{"compound": "CsC9", "space_group": "C2/m, #12", "method": "r2SCAN meta-GGA", "volume [Å3/atom]": 14.3}